First-principles data

When an O atom (in HO2; bonded to H and O; accepting an H bond from O, donating an H bond to N) of the adsorbed product of the step NH2* + H2O2 → OOH* + NH3 on a-Si2N2O with 1.7 NH2/nm², 3.4 OH/nm² and 3.4 NH/nm² (coverage = 0.85/nm2) is calculated with r²SCAN ΔSCF on r²SCAN+rVV10 geometries (remark: not checked against measurements; one small patch, and a learned potential made the glass; the surface is metastable, as it has a lower form; the product may have lower forms; less sure, as electrons probably drifted into a level that the hole pulls down), the core-level O 1s binding-energy shift (relative to O bonded to H and O in gaseous H2O2) is -2.22 eV and the final-state (screening) part of the O 1s shift (relative to O bonded to H and O in gaseous H2O2) is -2.18 eV.

When the reaction Ru(dmbd)(CO)3* → Ru(CH3C(CH2)C(CH2)CH2)(CO)3* + H* on Ru(10-15) (dmbd: 2,3-dimethylbutadiene) is calculated with r²SCAN+rVV10//rev-vdW-DF2 (remark: this method puts whole depositions too far uphill), the reaction energy (each species adsorbed separately) is -0.27 eV.

When a complex of H in an interstitial position and an Y-on-Ge substitution (H_{i}–Y_{Ge}) in alpha-quartz GeO2 (charge 0, C1 symmetry, local vibrational mode: the 3rd highest of 4, mostly of atoms other than the defect's H, in a phonon gap) is calculated with r2SCAN, the share of the mode's kinetic energy (on an O 0.98 Å from the defect's H) is 0.72, the share of the mode's kinetic energy (on a nearby Ge) is 0.15 and the share of the mode's kinetic energy (on the defect's H) is 0.08.

We ran r2SCAN on an O vacancy with 2 of its neighboring O swapped for 2 N, near the a-Al2O3/a-InGaZnO4 interface (at a depth of 5.1 Å in amorphous Al2O3 from interface 1) (remark: one site in one model; the glass itself may hold the carrier; the defect moves or rebonds away from this site; includes a wider rearrangement of the stack; an unsure charge correction; the same calculation in HSE06 missed its lab check) and found that its transition level above valence band of amorphous InGaZnO4 (+5/+3) is 0.58 eV.

When Au on Mg's site in MgO in Fm-3m (net spin 2 μB at charge +1 and 1 μB at charge 0) is calculated with r2SCAN (remark: the spin is unsure; the carrier changes its orbital on the way; such barriers missed their lab check, and real ones can be far lower), the Marcus capture barrier (electron capture at charge +1) is 1.46 eV, the classical capture barrier from the configuration-coordinate curves (hole capture at charge 0) is 0.11 eV and the Marcus capture barrier (hole capture at charge 0) is 0.08 eV.

When In migration by the vacancy mechanism in HfC in Fm-3m (on Hf's site, paired with a vacancy of Hf) is calculated with RPBE on r²SCAN geometries (remark: the same calculation in r2SCAN missed its lab check; a lower resting form isn't counted; a lower path may be missing), the activation energy of diffusion at a fixed vacancy concentration is 3.18 eV.

We ran HSE06+rVV10 on r²SCAN+rVV10 geometries on one rhenium atom on an unsupported 1T-phase ZrS2 monolayer with one sulfur vacancy on the upper side (remark: the same calculation in r2SCAN+rVV10 missed its lab check) and found that its binding energy (at its deepest site, against the free atom, positive if bound) is 5.04 eV, its energy relative to the free atom (at the transition state for passing through) is -2.79 eV, its energy relative to an adatom on the pristine sheet (at its deepest site) is -1.01 eV and its energy relative to an adatom on the pristine sheet (at the transition state for passing through) is 1.23 eV.

We ran HSE06 on a complex of a Sr-on-Hf substitution and a C-on-O substitution (Sr_{Hf}–C_{O}) in monoclinic HfO2 in P21/c (charge -1, spin 1/2, on the O site with 3 Hf at a mean 2.08 Å, about C1 symmetry, nucleus: Hf with 6 O at 2.02 to 2.29 Å and 1 C at 2.25 Å, 2.25 Å from the atom with the most spin) (remark: the isotropic part lacks core polarization) and found that its isotropic ¹⁷⁷Hf hyperfine coupling a is -23.2 MHz and its axial ¹⁷⁷Hf hyperfine coupling b (A∥ = a + 2b) is 1.07 MHz.